Computed values

- hexagonal MoWTe4 (space group P-6m2, no. 187), (0001) plane strained biaxially by -0.8%: LDA elastic strain energy 1.833 meV per atom, direction-averaged in-plane stress σip (positive for tension) -1.400 GPa
- orthorhombic Ga2Mo2HfSc (space group Amm2, no. 38): PET-OMAD-S (machine-learned potential) incompressibility 137 GPa
- tetragonal In2AsBi (space group P-4m2, no. 115): r2SCAN lowest zone-centre optic mode frequency (negative when imaginary) 27.43 cm^-1
- trigonal ScGe2SbTe5 (space group P3m1, no. 156), +2% biaxial (0001) strain at constant perpendicular cell length: rev-vdW-DF2 elastic strain energy 7.274 meV per atom, direction-averaged in-plane stress σip (positive for tension) 1.875 GPa
- trigonal ReSnS2Se2 (space group P3m1, no. 156): LDA DOS within ~0.2 eV of EF 0.444 states/eV per atom
- rhombohedral VBiNa2O6 (space group R3, no. 146), lattice fixed to that of Na2BiNbO6: PBE theoretical lowest direct bandgap 0.825 eV
- rhombohedral Zn3HgCdS5 (space group R3m, no. 160), (0001) plane strained biaxially by +0.8%: WC mean atomic volume 22.0 Å3/atom
- Hf2TiNbN4 (space group Cmmm), +1% biaxial strain in the (001) plane: PBEsol unit cell dimension a 6.312 angstrom, lattice parameter b 8.890 angstrom, c 3.080 angstrom, volumetric mass density 10.64 g/cm^3, mean nearest-neighbour distance 2.187 angstrom, smallest first-neighbour distance of nitrogen 2.160 angstrom